First-principles data

At the HSE06+D3 level, C10H8As3O6Nb in C2 shows an atomic volume of 14.2 Å3/atom.